Calculated properties

| Crystal | Case | Functional | Remark | Result |
|---|---|---|---|---|
| gaseous V(NH2)2⁻ | quintet, anion of: diamidovanadium | ωB97X-D3(BJ) | a ground state's spin is unsure; the ion may have a lower form | centre-to-ligand V–N distance 1.986 angstrom; N–V–N interatomic angle 144 ° |
| gaseous V(NMe2)⁺ | quartet, cation of: (dimethylamido)vanadium | ωB97X-D3(BJ) | - | distance between the vanadium and nitrogen atoms 1.787 angstrom |
| gaseous V(NH2)2 | name: diamidovanadium | ωB97X-D3(BJ) | - | centre-to-ligand V–N distance 1.899 angstrom; N–V–N interatomic angle 140 ° |
| gaseous V(NtBu)(OMe)3 | - | PBE0-D3(BJ) | - | V-N bond length (central atom to ligand) 1.611 angstrom; V-O bond length (central atom to ligand) 1.769 angstrom; IAO charge on the central V 1.39 e; net Bader charge on the V center 2.18 e |
| gaseous V(NMe2)2 | name: bis(dimethylamido)vanadium | ωB97X-D3(BJ) | - | centre-to-ligand V–N distance 1.877 angstrom; N–V–N interatomic angle 141 ° |